{"formula": "W₂N (ditungsten nitride)", "sg": "#141", "case": "vacancies created by randomly removing N atoms, concentration 9% on the nitrogen sublattice, 3.1 per 100 sites overall", "xc": "r2SCAN on PBEsol geometries", "rough share of the projected density of states at the Fermi level (on W) [%]": 94, "rough share of the projected density of states at the Fermi level (on N) [%]": 6}
{"formula": "an N vacancy near the interface of Al2O3 on GaN(0001)", "case": "3.5 Å into the GaN from interface 2, the N face, (000-1), of GaN against Al2O3, at a site bonded to 4 Ga, Fermi level at the VBM of GaN, against N2 molecules", "xc": "HSE06", "remark": "one site in one model; not converged with the cell's size; not checked against measurements", "formation energy (charge +3) [eV]": -0.47}
{"formula": "elementary step SiI₃OH* + * → SiI₂OH* + I* on tetragonal WSi₂(112) with Si termination", "xc": "RPBE//rev-vdW-DF2", "energy of the transition state relative to the gas-phase reactant [eV]": 0.30}
{"formula": "BaAg2Sn2", "sg": "I4/mmm", "case": "r2SCAN structure", "xc": "HSE06 + Boltzmann transport with a constant relaxation time", "remark": "the same calculation in r2SCAN missed its lab check on Hall coefficients for a constant mean free path", "ordinary weak-field Hall coefficient at 295 K (negative if electron-like) (field along a) [×10⁻¹⁰ m³/C]": 1.92, "ordinary weak-field Hall coefficient at 295 K (negative if electron-like) (field along c) [×10⁻¹⁰ m³/C]": -0.037, "ordinary weak-field Hall coefficient at 295 K (negative if electron-like) (averaged over directions) [×10⁻¹⁰ m³/C]": 1.27}
{"formula": "[BF₂(OH)(H₂O)]⁰(aq)", "case": "tetrahedral shape, 2S + 1 = 1", "xc": "B3LYP-D4/C-PCM with no outer waters", "bond length from B to F [Å]": 1.396, "bond length from B to hydroxide [Å]": 1.402, "bond length from B to water [Å]": 1.621}
{"formula": "fluorinated bixbyite In₂O₃(111) with 3.4 F/nm²", "case": "reaction In* + F* + Al(CH3)3(g) → In(CH3)* + AlF(CH3)2(g) at a top In atom (originally bonded to 3 O and 3 F), periodic surface cell, 1.78 nm² in area", "xc": "ωB97M-V//r2SCAN+rVV10", "remark": "not checked against measurements; a state may be metastable", "reaction energy of the ligand's uptake [eV]": -0.13}
{"formula": "alpha-alumina", "case": "N_O, charge state -1", "xc": "r²SCAN", "on-site force constant of N (softest direction) [eV/Å²]": 16.7, "on-site force constant of N (intermediate direction) [eV/Å²]": 31.2, "on-site force constant of N (stiffest direction) [eV/Å²]": 39.2}
{"formula": "the reaction CH3OH* + Cl* → CH3O* + HCl* on Mo(111)", "xc": "r2SCAN+rVV10//rev-vdW-DF2", "remark": "the same calculation in rev-vdW-DF2 missed its lab check; freeing the products takes more than this barrier; a lower minimum lies just before the saddle; no saddle was found on the path; a reactant or product has no intact minimum", "energy of the proposed path's top above the separately adsorbed reactants [eV]": 1.53}
{"formula": "SiH₃ neutral loss (Hf(SiH₃)Cl₃⁻ → HfCl₃⁻, gas phase)", "xc": "ωB97M-V//ωB97X-D3(BJ)", "remark": "not checked against measurements", "dissociation energy at 0 K [eV]": 2.72}
{"formula": "2×1 reconstruction of Si(100) saturated with one H per dimer atom, compared against amorphous SiO₂ carrying 4.1 OH per nm²", "case": "initial uptake of HfCl4 with no inhibitor, precursor supplied at 10 Pa", "xc": "transition-state theory on ωB97M-V//r2SCAN+rVV10 (no better than guessing on published processes)", "remark": "r2SCAN+rVV10 missed its lab check on sticking probabilities; first steps on ideal surfaces, not a film's selectivity; one patch of a glass that a learned potential made; the limits are for a further step that takes 1 s or no time; the slab has a lower form; this approach missed its lab check on selectivity", "lower limit of log10 of the uptake rate on H-terminated Si over that on SiO2 (150 °C)": -20.3, "lower limit of log10 of the uptake rate on H-terminated Si over that on SiO2 (250 °C)": -17.3, "lower limit of log10 of the uptake rate on H-terminated Si over that on SiO2 (350 °C)": -15.1, "upper limit of log10 of the uptake rate on H-terminated Si over that on SiO2 (150 °C)": -13.4, "upper limit of log10 of the uptake rate on H-terminated Si over that on SiO2 (250 °C)": -11.7, "upper limit of log10 of the uptake rate on H-terminated Si over that on SiO2 (350 °C)": -10.5}
{"formula": "H loss from CH₂N* to give HCN* and H* on the Si-terminated (210) facet of HfSi (axis convention b < c < a)", "xc": "harmonic transition-state theory on RPBE//rev-vdW-DF2", "log10 of the forward rate constant in s⁻¹ (200 °C)": 2.0, "log10 of the forward rate constant in s⁻¹ (300 °C)": 4.0, "log10 of the forward rate constant in s⁻¹ (400 °C)": 5.4, "log10 of the backward rate constant in s⁻¹ (300 °C, per site at unit coverages)": 9.6}
{"formula": "amorphous InGaZnO4 (cooled at 3 K/ps)", "case": "Ga atom (neighbours O at 1.80, 1.81, 1.85, 2.14 and 2.23 Å; nearest metal Ga at 3.05 Å; 2.61 Å from the defect) at interstitial H (charge +1; as a hydroxyl; nearest metals Ga at 2.3 Å, Ga at 2.6 Å, In at 2.8 Å, In at 3.1 Å and In at 3.1 Å)", "xc": "r²SCAN", "remark": "not checked against measurements; a learned potential made the glass; without the cell's charged background, about 0.2 eV higher per unit of positive charge; with the core hole its sign may differ", "initial-state Ga 1s binding-energy shift (relative to its element's mean in the defect-free film) [eV]": -0.26, "initial-state Ga 1s binding-energy shift (relative to the same atom without the defect) [eV]": 0.30}
{"formula": "reaction Ru(Me-amd)* + O* → Ru(CH3NC(CH3)NCH2)* + OH* on Ru(10-11)", "case": "Me-amd: N,N'-dimethylacetamidinate", "xc": "harmonic transition-state theory on RPBE//rev-vdW-DF2", "log10 of the forward rate constant in s⁻¹ (200 °C, per site at unit coverages)": -2.2, "log10 of the forward rate constant in s⁻¹ (300 °C, per site at unit coverages)": 0.4, "log10 of the forward rate constant in s⁻¹ (400 °C, per site at unit coverages)": 2.2, "log10 of the backward rate constant in s⁻¹ (300 °C, per site at unit coverages)": -1.1}
{"formula": "beta-AlB₄Lu", "case": "r²SCAN geometry, c < a < b setting", "xc": "r2SCAN + SOC", "product ρλ of resistivity and mean free path (constant mean free path, along a) [×10⁻¹⁶ Ω m²]": 30.5, "product ρλ of resistivity and mean free path (constant mean free path, along b) [×10⁻¹⁶ Ω m²]": 42.0, "product ρλ of resistivity and mean free path (constant mean free path, along c) [×10⁻¹⁶ Ω m²]": 12.4, "product ρλ of resistivity and mean free path (constant mean free path, from the conductivity's mean over directions) [×10⁻¹⁶ Ω m²]": 21.9}
{"formula": "V_O in a-In-Ga-Zn-O (In:Ga:Zn = 5:1:3)", "case": "mean over O sites coordinated by 2 In and 1 Zn", "xc": "r²SCAN", "remark": "a learned potential made the glass; not checked against measurements", "energy relative to the average O site (charge +2) [eV]": -0.27}
{"formula": "gaseous SiCl2", "case": "name: silicon dichloride", "xc": "ωB97M-V//ωB97X-D3(BJ)", "change in the cation's energy on relaxing from the neutral's geometry [eV]": -0.46, "change in the anion's energy on relaxing from the neutral's geometry [eV]": -0.27}
{"formula": "Al(CH₃)₂ClI* on Al-terminated Al₃Ti(110)", "xc": "rev-vdW-DF2", "remark": "this method missed its lab check", "formation energy (against Al(s), CH4(g), HCl(g), HI(g) and H2(g)) [eV]": -2.46}
{"formula": "gaseous PtOBr2", "case": "name: dibromooxoplatinum", "xc": "ωB97M-V//ωB97X-D3(BJ)", "remark": "not checked against measurements; a ground state's spin is unsure", "adiabatic ionization energy [eV]": 9.61, "vertical electron affinity [eV]": 3.69, "adiabatic electron affinity [eV]": 3.90}
{"formula": "amorphous In-Ga-Zn oxide (In:Ga:Zn = 2:3:1)", "case": "metal with a share of the trapped electrons at interstitial H (charge -1; with two electrons trapped on metals)", "xc": "HSE06 ΔSCF on r2SCAN geometries", "remark": "not checked against measurements; a learned potential made the glass; without the cell's charged background, about 0.2 eV higher per unit of positive charge; most sites may ionize in a larger cell; some sites include a lasting rearrangement of the glass; most sites are probably less stable than at charge +1", "core-level In 3d binding-energy shift (relative to its element's mean in the defect-free film, mean over 7 sites where that is In) [eV]": -0.63, "core-level In 3d binding-energy shift (relative to its element's mean in the defect-free film, lowest of 7 sites where that is In) [eV]": -1.33, "core-level In 3d binding-energy shift (relative to its element's mean in the defect-free film, highest of 7 sites where that is In) [eV]": -0.38}
{"formula": "gaseous InMe2Br", "case": "name: bromodimethylindium", "xc": "ωB97M-V without VV10//ωB97X-D3(BJ)", "dipole moment [D]": 3.63}
{"formula": "dissociative attachment process e + RhCl(OH) → Cl + Rh(OH)⁻ in the gas phase", "xc": "CCSD(T)//ωB97X-D3(BJ)", "remark": "not checked against measurements; a ground state's spin is unsure", "thermochemical threshold energy at 0 K [eV]": 2.41}
{"formula": "pseudomorphic Ni on Au(111)", "xc": "r2SCAN+rVV10", "remark": "this method missed its lab check on wetting; the program warned about an electronic state", "energy per atom to add monolayer 1 from the unstrained bulk metal (negative if it wets) [eV]": 1.01, "energy per atom to add monolayer 2 from the unstrained bulk metal [eV]": 0.32, "change in surface energy from the first monolayer, against the bulk metal [J/m²]": 2.22, "binding energy per atom of the first monolayer against free atoms (positive if bound) [eV]": 3.84, "energy per atom to bury the first monolayer under the substrate's top layer [eV]": -0.64}
{"formula": "HfO2", "sg": "Pca21", "case": "In migration by the interstitial mechanism, path: the lowest for long-range travel along one line, charge +1", "xc": "r²SCAN", "remark": "not checked against measurements", "migration barrier [eV]": 1.36}
{"formula": "OH-terminated α-cristobalite SiO₂(101) with 4.9 OH nm⁻² as single silanols", "case": "reaction O-TaCl4* + H → O-TaCl3* + HCl (ligand's removal by a hydrogen atom; following O-H* + TaCl5 → O-TaCl4* + HCl; the grafted Ta is bonded to one O and one OH of the surface), simulation box cross-sectional area: 1.63 nm2", "xc": "r2SCAN+rVV10", "remark": "no other adsorption site was searched", "zero-point correction to the adsorption energy before reaction [eV]": 0.02}
{"formula": "SiCl₂SiCl₃* dissociation into SiCl₃* and SiCl₂* on the Co/Si-terminated CoSi(100) surface", "xc": "rev-vdW-DF2", "remark": "this method missed its lab check; an adsorbate has partly split; the saddle has no imaginary mode on a rigid slab; the barrier may be far too high, as the path may not begin at the reactant's lowest pose", "activation barrier from the adsorbed reactant [eV]": 0.43}
{"formula": "otherwise H-covered Si(001)-2×1, with its top layer of Ge", "case": "reaction PHC(CH3)3* → PH2* + CH2C(CH3)2(g) (β-hydride elimination; the group's β H atom goes to the P atom that bore the alkyl) at the two atoms of one dimer (Ge-PHC(CH3)3 and Ge-H), 2.36 nm² cell", "xc": "HSE06-D3(BJ)//r2SCAN+rVV10", "remark": "not checked against measurements", "reaction energy (to the separated products) [eV]": 1.23, "reaction energy (to the adsorbed products, before desorption) [eV]": 0.98, "desorption energy of the gaseous product [eV]": 0.25}
{"formula": "alpha-gallium nitride", "case": "Pt_Ga, lowest-energy configuration for each charge state", "xc": "HSE06", "remark": "not checked against measurements", "transition level above valence band (+1/0) [eV]": 1.03, "pressure coefficient of the transition level's height above the valence band (+1/0) [meV/GPa]": 4, "pressure coefficient of the transition level's depth below the conduction band (+1/0) [meV/GPa]": 34}
{"formula": "ionizing electron–Ru(C₂H₄)(CO) collision producing Ru(CO) + C₂H₄⁺ + 2e in the gas phase", "xc": "r2SCAN-D4//ωB97X-D3(BJ)", "remark": "not checked against measurements; a ground state's spin is unsure", "thermochemical threshold energy at 0 K [eV]": 11.78}
{"formula": "octafluorocyclobutane adsorbed on bare NiSi(010), in the setting Pnma, whose b is the shortest axis", "case": "coverage 0.89 per nm², intact", "xc": "rev-vdW-DF2", "remark": "not checked against measurements; the thin slab distorts; the surface is metastable, as it has a lower form; at best metastable, as a reacted form is lower in r2SCAN+rVV10", "adsorption energy (negative if bound) [eV]": -0.27}
{"formula": "(100) LiF", "case": "reaction Li* + F* + Si(CH3)3(OCH3)(g) → Li(OCH3)* + SiF(CH3)3(g) at a top Li atom (originally bonded to 5 F), periodic surface cell, 1.18 nm² in area", "xc": "r2SCAN+rVV10", "remark": "not checked against measurements", "reaction energy of the ligand's uptake [eV]": 0.47}
{"formula": "gaseous Ca(OH)2", "case": "name: dihydroxocalcium", "xc": "ωB97M-V without VV10//ωB97X-D3(BJ)", "dipole moment [D]": 0.04}
{"formula": "low-k organosilicate glass (SiCOH) with a 2:3 CH3:Si ratio (Si₂₇C₁₈O₄₅H₅₄ supercell)", "case": "reaction Si-O + H2O → Si-OH + H-O of one molecule with one Si-O bond, transition state for attack on a representative 1.61 Å Si–O bond, attacked Si coordinated by 4 O, leaving O by 2 Si at 145° to that bond", "xc": "r2SCAN+rVV10", "remark": "the glass is a bond-switching model", "Bader charge of the attacked Si [e]": 3.27, "Bader charge of the leaving O [e]": -1.55, "Bader charge of the molecule's O [e]": -1.37, "Bader charge of the transferred H [e]": 0.67}